DFT results

Q: What does r²SCAN give for GaAlAs$_2$ (P-4m2) doped with carbon to 6.8×10²⁰ cm⁻³ (6.25% of the aluminum sites) (periodically doped ordered alloy, neutral impurities, r2SCAN cell parameters from before doping, excluding SOC) (remark: not checked against measurements)?
A: The M$_{tot}$ per dopant is 0.79 μ_B, the μ(C) is 0.12 μ_B and the contribution of C's neighbours to the magnetic moment is 0.16 μ_B.

Task: estimate the optB86b-vdW on r2SCAN geometries result for Cr migration by the interstitial mechanism in Ta (space group P42/mnm) (remark: not checked against measurements).
Answer: highest saddle-point energy along the Cr diffusion path relative to bulk Cr 3.58 eV